Crystal  Symmetry  Case  Theory  Remark  Result  expt.
gaseous CH2CHO  -  name: vinoxy radical  ωB97X-D3(BJ)  -  zero-point energy correction 1.165 eV; lowest harmonic vibrational wavenumber 447 cm-1; highest harmonic frequency 3287 cm-1  -
boron nitride  #216  pair made of the nitrogen vacancy and oxygen replacing nitrogen (V_N–O_N), lowest-energy configuration for each charge state  HSE  the pair may not be bound; not checked against measurements  min eig(Pij), elastic dipole tensor, q = +2, EF − E_VBM = 0 (positive for expansion) -1.8 eV; middle principal elastic dipole moment at charge +2, Fermi level at VBM (sign convention: positive expands the crystal) 0.5 eV; largest principal value of the elastic dipole tensor in charge state +2 with the Fermi level at the VBM (positive for lattice expansion) 1.0 eV  -
ditantalum silicide  #140  -  RPBE//rev-vdW-DF2  -  ΔEf -0.6 eV/atom  formation enthalpy -30 kcal/mol (298 K)
Ru(0001) slab with an ordered (2×2) overlayer of O adatoms in threefold hcp positions (¼ monolayer)  -  surface Ru atom (bonded to O and 9 Ru, and to O of the adsorbate; 1.1 Å below the adsorbate-free surface's top heavy atom; one of 4 alike) beside reacted O3 (split into O (on Ru) and O2 (on Ru)), adsorbate coverage of 0.99 per nm²  r2SCAN+rVV10  other products may be lower  Ru–O bond length 2.03 Å; shortest Ru–Ru bond length 2.56 Å; longest Ru-Ru bond distance 2.87 Å; bond length between surface Ru and adsorbate O 2.10 Å  -
isolated S⁰–Os⁰ atom pair  -  state: lowest found, energy reference: free atoms  scalar-relativistic ωB97M-V  not checked against measurements  pair interaction energy at an interatomic distance of 0.3 Å 7130.7 eV; pair interaction energy at an interatomic distance of 0.35 Å 4776.8 eV; pair interaction energy at an interatomic distance of 0.4 Å 3309.8 eV; pair interaction energy at an interatomic distance of 0.45 Å 2337.0 eV; pair interaction energy at an interatomic distance of 0.5 Å 1680.3 eV; pair interaction energy at an interatomic distance of 0.6 Å 926.1 eV  -
F in place of one Ni atom 4.0 Å below the ferromagnetic Ni(111) surface  -  -  BEEF-vdW on rescaled rev-vdW-DF2 geometries  the same calculation in rev-vdW-DF2 missed its lab check on pure metals  substitutional defect formation energy E_f (F source: gaseous HF − ½ H2, Ni sink: ferromagnetic solid Ni) 2.93 eV  -
4H-SiC(0001), with one H on each top Si atom, after adsorbing 6.1 HCl per nm²  -  A = 0.98 nm² per surface cell  r2SCAN+rVV10  a rebuilt layer, which a real surface needn't reach; from a provisional projection; on the hexagonally stacked one of this polytype's two terraces  mean Cl-Si ICOHP for added Cl bonded to 1 Si -7.37 eV; ⟨ICOBI⟩(Cl–Si), added Cl, CN_Si = 1 0.88  -
carbon  #227  extrinsic-type stacking fault on the (111) plane, spacing between periodic images d = 51 Å  r²SCAN  not checked against measurements; a shift away from the gap comes only from the repetition  computed bandgap narrowing 0.002 eV; valence band maximum relative to that of the perfect crystal 0.036 eV; ΔEc relative to the perfect crystal (positive = higher in energy) 0.034 eV  -
Ni5Al3  Cmmm  off-center N on Ni's site, the 4h Ni site, with the a axis shorter than b  GGA-PBEsol  not checked against measurements  relative formation energy of N (most stable site = 0) under extreme Ni-rich conditions, at which a native defect forms at no energy cost 0.42 eV; relative formation energy of N (most stable site = 0) under extreme Al-rich conditions, at which a native defect forms at no energy cost 0.08 eV; formation energy relative to the most stable N site, at the midpoint of the chemical potential range 0.25 eV  -
reactant complex of the gas-phase abstraction Ni(dmap)2 + OH → Ni(CH3N(CH3)CH2C(CH3)O)(dmap) + H2O  -  doublet; dmap: 1-dimethylamino-2-propoxide  ωB97X-D3(BJ)  -  C–H distance (bond broken in the reaction) 1.11 Å; bond order (Mayer) of the C–H bond broken on going from reactants to products 0.90; oxygen–hydrogen distance for the bond that the reaction forms 2.54 Å; Mayer bond index of the O-H bond that the reaction creates 0.00  -
molybdenum  #229  substitutional In on the Mo site at the 1/2⟨111⟩ screw dislocation, b = 1/2⟨111⟩, line direction ⟨111⟩, defect spacing of 8.1 Å along the line  GGA-PBEsol  -  shortest interatomic distance to In in the bulk crystal 2.77 Å; net charge on the indium atom from Löwdin population analysis, in the bulk -0.80 e  -
elementary step Ta(NH)Br2* → Ta(HBr)NBr* on the N termination of ε-TaN(10-11)  -  -  RPBE//rev-vdW-DF2  this method puts whole depositions too far uphill  reaction energy with each species adsorbed separately 2.18 eV  -
titanium trialuminide  #139  cobalt diffusion by exchange with a vacancy, replacing aluminum, with an aluminum-site vacancy as its partner  r²SCAN  not checked against measurements; activation energies built on it missed their lab check  activation energy for migration within the (001) plane 1.27 eV; Em (3D), upper bound 1.68 eV; maximum saddle-point energy of the dopant-moving jumps, with the lowest dopant–vacancy pair as zero 1.27 eV  -
hydrogenated amorphous silicon carbonitride (SiCN:H) with 21% H (modelled as Si46N32C26H28)  -  reaction Si-H + H2O → Si-OH + H2 of one molecule with one Si-H bond, at one 1.46 Å bond picked as typical, with the attacked Si bonded to 1 H and 3 N, and the leaving H to 1 Si  r2SCAN+rVV10  barely checked against measurements; the glass is a bond-switching model; this glass's gap and easiest reactions may be those of defects; probably about 0.2 eV too low, to judge by coupled cluster on molecules  transition-state energy relative to the gas-phase molecule and pristine glass 1.64 eV  -
amorphous SiO2 with 4.1 OH per nm²  -  band of the rock of CH3 bonded to N (the 3rd highest in wavenumber of 3 such; 4 modes per cell) at the reacting site before the step O-H* + O-Hf(C5H5)(NMe2)2* → (O)2Hf(C5H5)(NMe2)* + HNMe2 (earlier: HfCp(NMe2)3 binds at O-H and loses NMe2 as HNMe2), 1.5 nm² cell  GGA-PBEsol  not checked against measurements; one small patch, and a learned potential made the glass  out-of-plane IR intensity per cell 3.4 km/mol  -
*SiHCH3 → *SiCH3 + *H on t-WSi2(112) (tetragonal phase, Si-terminated)  -  -  optB88-vdW//rev-vdW-DF2  the same calculation in rev-vdW-DF2 missed its lab check; the barrier may be too low, as DFT didn't follow the whole path  transition-state energy relative to the adsorbed reactant 0.56 eV  -